[DFT-HSE06] cubic Mg6ZrO8 in Fm-3m, cubic: a-axis lattice thermal conductivity at 600 K (BTE, HSE06) = 3.97 W m⁻¹ K⁻¹, HSE06 phonon thermal conductivity in the b direction at 600 K from Boltzmann transport theory = 3.97 W m⁻¹ K⁻¹, lattice part of the thermal conductivity parallel to c at 600 K (Boltzmann transport theory, HSE06 hybrid DFT) = 3.97 W m⁻¹ K⁻¹, phonon mean free path at 50% cumulative lattice thermal conductivity at 600 K (BTE, HSE06) = 17.8 nm, average isotopically pure lattice thermal conductivity at 600 K (BTE, HSE06) = 3.99 W m⁻¹ K⁻¹, relative contribution of four-phonon processes to the scattering of heat-carrying modes at 600 K, from the Boltzmann transport equation with HSE06 = 13.0 %
[DFT-HSE06] cubic Mg6TiO8 in Fm-3m, cubic: a-axis lattice thermal conductivity at 600 K (BTE, HSE06) = 5.71 W m⁻¹ K⁻¹, HSE06 phonon thermal conductivity in the b direction at 600 K from Boltzmann transport theory = 5.71 W m⁻¹ K⁻¹, lattice part of the thermal conductivity parallel to c at 600 K (Boltzmann transport theory, HSE06 hybrid DFT) = 5.71 W m⁻¹ K⁻¹, phonon mean free path at 50% cumulative lattice thermal conductivity at 600 K (BTE, HSE06) = 14.6 nm, average isotopically pure lattice thermal conductivity at 600 K (BTE, HSE06) = 5.76 W m⁻¹ K⁻¹, relative contribution of four-phonon processes to the scattering of heat-carrying modes at 600 K, from the Boltzmann transport equation with HSE06 = 9.1 %